## MoO(OH)Br₂* dissociation to MoO₂Br₂* + H* at the (110) surface of molybdenum
rev-vdW-DF2 results
O-H bond length in the transition state (breaking bond): 1.21 Å
TS imaginary mode frequency with a frozen slab (absolute value): 1307 1/cm
transition-state net Bader charge of the adsorbate: -2.17 e
E_ZPE(TS) − E_ZPE(IS): -0.18 eV